Calculated properties

When Ag2NiW [Pmmm] is calculated with DFT-HSE06, the calculated energy band gap is 0.00 eV.
When CLiSc [F-43m] is calculated with QSGW, the calculated energy band gap is 2.05 eV.
We ran DFT-HSE06 on BCo3Zr [Pm-3m] (using the ZrRh3B cell parameters) and found that its calculated energy band gap is 0.00 eV.
We ran DFT-HSE06 on Ga3P2As [C222] (on the lattice of In3P2As) and found that its calculated energy band gap is 0.30 eV.
When TaNbAs4 [Cm] (+3% uniaxial strain along [001], other dimensions held) is calculated with HISS+SOC (remark: doubtful: so small a gap may close between the k-points), the calculated energy band gap is 0.06 eV.
When CsI6In2La [R3] ((0001) in-plane biaxial strain of -0.8%) is calculated with HSE03, the calculated energy band gap is 2.72 eV.
When Mg3O4V [P2/c] ((100) in-plane biaxial strain of -2.4%) is calculated with GW (G₀W₀@r2SCAN), the calculated energy band gap is 3.50 eV.
When A15 V3Ge [Pm-3n] (-0.5% uniaxial strain along [001]) is calculated with HSE12s, the calculated energy band gap is 0.00 eV. In the lab, unstrained V3Ge (A15, Pm-3n) shows a band gap of 0 eV (a metal, no gap).
When Fe2AlSi [P4/mmm] (-2.4% biaxial strain in the (100) plane) is calculated with SCAN, the calculated energy band gap is 0.00 eV.
When TiSe (titanium(II) selenide) [Pnma] is calculated with TPSS, the calculated energy band gap is 0.00 eV.
When Cu2LaLuO2Te2 [P4mm] (using the LaLuCu2O2Se2 cell parameters) is calculated with rSCAN, the calculated energy band gap is 1.46 eV.
We ran SG4 on CuO2Pd [C2/m] (using the PdAgO2 cell parameters) and found that its calculated energy band gap is 0.00 eV.
When CaGa6 [P4/mmm] is calculated with optPBE-vdW, the calculated energy band gap is 0.00 eV.
When Cd3Se3TeZn [Cm] (P = 1.5 GPa) is calculated with r2SCAN0, the calculated energy band gap is 2.33 eV.
We ran GW (G₀W₀@r2SCAN) on Cl6NaRb2Tl [R-3] and found that its calculated energy band gap is 4.58 eV.
We ran WC on AlB4P4Sb [I-4] and found that its calculated energy band gap is 1.02 eV.